Calculated properties

HfZr2TiN4 (space group #25), neutral vacant N site (site 2 of 4), 32 atoms/cell; DFT (r2SCAN); mean outward relaxation of the nearest neighbours around the defect 0.029 angstrom; maximum change in position of a host atom 0.073 angstrom
Fe3Ni (space group Fm-3m), neutral Ni vacancy, 32-atom cell; DFT-PBEsol; mean outward relaxation of the nearest neighbours around the defect -0.104 angstrom; maximum change in position of a host atom 0.104 angstrom
KMo2AgC2 (space group P-6m2), neutral Mo vacancy, 24-atom cell; DFT-PBE; mean outward relaxation of the nearest neighbours around the defect 0.186 angstrom; maximum change in position of a host atom 0.197 angstrom
Ga5AlP6 (space group P3m1), neutral P-on-Ga antisite (site 2 of 5), 36-atom cell; DFT-PBE; mean outward relaxation of the nearest neighbours around the defect 0.042 angstrom; maximum change in position of a host atom 0.084 angstrom